Simulation summary

In2Ga2P2SbAs (#6) was studied in PET-MAD-S 1.6+D3(BJ) (machine-learned potential), where its mean atomic volume equals 25 A^3/atom.

Within r2SCAN meta-GGA, MgZn4O5 (Cm) (remark: doubtful: it includes the strain energy of another functional's geometry) is found to have an E_form of -1.9 eV atom⁻¹.

Within DFT (PBE), Zn substituting for Sb (5-fold site) in a sheet of Sb2STe2 (1 in 12) is found to have a lattice parameter along the a axis of 4.127 Å, a cell length b of 15.22 Å, a thickness between the outermost atoms of 7.193 Å, a mean distance between the dopant and its 5 nearest neighbours of 3.182 Å and a relative variation of the area per atom of 0.500 %.

A Si-for-P substitution (SiP) (next to 1 Al and 3 In) in InAlP2 (#156) (1 in 18) was studied in DFT (PBEsol) (remark: doubtful), where its total magnetization of the cell equals 0.482 μ_B and its maximum atom-resolved spin moment equals 0.059 μ_B.

The (100) surface of Li2GeO3 (Cmc21) (9.6 Å film) was studied in RPBE, where its E_vac − E_VBM equals 6.0 eV.

InGaTe2 (P63mc) was studied in r2SCAN+D3(BJ), where its lattice parameter along the a axis equals 4.184 Å, its lattice parameter c equals 17.50 Å, its ρ equals 5.503 g/cm3, its average distance from each atom to its closest neighbor equals 2.683 Å and its average interlayer spacing equals 8.753 Å.

A sheet of CrBr3 (R-3) (2 layers) was studied in DFT-LDA, where its electron affinity χ equals 5.1 eV.

Neutral H at an interstitial site (H_i) in HfZrSi2O8 (#119) (36-atom cell) was studied in DFT (PBE), where its largest displacement magnitude among host-lattice atoms equals 0.432 Å.